crystal & symmetry & functional & result \\
\hline
Cs2K2Na3LiTe4 & Fmm2 & GGA-PBEsol & harmonic average of the effective mass of holes over crystal directions 0.892 m0; polycrystalline shear modulus in the Voigt-Reuss-Hill approximation 8.03 GPa; aggregate Young's modulus Y (VRH) 20.85 GPa; ω_max(Γ) of the simulation cell 243.7 cm^-1; mixing enthalpy with respect to P4mm CsKNa2Te2 and P4mm CsKLi2Te2 9.276 meV/atom; νH 0.298 \\
InGa2P2As & I-4m2 & vdW-DF3-opt2 & harmonic average of the effective mass of holes over crystal directions 0.093 m0 \\
Ba2MgS2I2 & I4/mmm & BLYP+D3(BJ) & harmonic average of the effective mass of holes over crystal directions 0.871 m0; polycrystalline shear modulus in the Voigt-Reuss-Hill approximation 20.50 GPa; aggregate Young's modulus Y (VRH) 51.96 GPa; elastic modulus C11 73.59 GPa; elastic modulus C12 29.69 GPa \\
TiSi5C6 & P3m1 & GFN1-xTB (tight binding) & harmonic average of the effective mass of holes over crystal directions 1.309 m0; polycrystalline shear modulus in the Voigt-Reuss-Hill approximation 101.3 GPa; aggregate Young's modulus Y (VRH) 258.8 GPa; elastic modulus C11 370.8 GPa; elastic modulus C12 131.1 GPa \\